compound & symmetry & system & functional & surface energy σ [J/m^2] \\
\hline
LuNi₄Cd & F4̄3m & (100)-oriented surface, top layer a half-occupied layer of Lu, then 2 Ni & DFT-r2SCAN & 2.02 \\
Ba₂Zn & I4/mmm & (101)-oriented surface, top layer a half-occupied layer of Zn, then Ba & r2SCAN+rVV10 & 0.62 \\
C₁₂H₁₀Eu₂O₁₆ & P1̄ & (010)-oriented surface, top layer O, then O and EuH & r2SCAN+rVV10 & 0.68 \\
trizinc diantimonide & C2/m & (110)-oriented surface, top layer Sb, then Zn & r2SCAN+rVV10 & 0.49 \\
Y₁₀Ga₃Sb₃ & P6̄2m & (101̄1)-oriented surface, top layer a half-occupied layer of YGa, then YSb & DFT-r2SCAN & 1.13 \\
CeNiGa₆ & P4/mmm & (102)-oriented surface, top layer Ga, then 2 Ga & DFT-r2SCAN & 0.98 \\
ScAlGe & Cmcm & (010)-oriented surface, top layer Sc, then Ge & DFT-r2SCAN & 1.34 \\
gallium(II) oxide & P4₁2₁2 & (001)-oriented surface, top layer Ga, then O & DFT-r2SCAN & 1.13 \\